First-principles data

reaction Ru(Me-amd)(CO)2* → Ru(Me-amd)(CO)* + CO* on Ru(10-11), Me-amd: N,N'-dimethylacetamidinate by optB88-vdW//rev-vdW-DF2 (remark: the same calculation in rev-vdW-DF2 missed its lab check) => forward activation barrier from the adsorbed reactant 0.33 eV
elementary step PH2* + * → PH* + H* on Mo(110) by optB88-vdW//rev-vdW-DF2 (remark: the same calculation in rev-vdW-DF2 missed its lab check) => forward activation barrier from the adsorbed reactant 0.02 eV
CCHCCHC* → CHCCHC* + C* on Rh(111) by optB88-vdW//rev-vdW-DF2 (remark: the same calculation in rev-vdW-DF2 missed its lab check) => forward activation barrier from the adsorbed reactant 1.19 eV